## SrTe$_2$O$_7$ (No. 74)
DFT (r2SCAN) results
volume: 13.8 Å^3/atom